According to DFT-r2SCAN, an O atom (bonded to 3 In and 1 Zn; 3.57 Å from the defect) at interstitial H (charge +1; as a hydroxyl; nearest metals In at 2.6 Å, In at 2.6 Å, In at 2.7 Å, Ga at 2.8 Å and Ga at 2.8 Å) in amorphous InGaZnO4 of low density (5.53 g/cm³) (remark: not checked against measurements; a learned potential made the glass; includes a lasting rearrangement of the glass; without the cell's charged background, about 0.2 eV higher per unit of positive charge; with the core hole its sign may differ) has an initial-state O 1s core-level shift (CLS) from the mean O binding energy in the defect-free film of 0.06 eV and an initial-state O 1s core-level shift (CLS) from the same atom's binding energy in the pristine structure of -0.11 eV.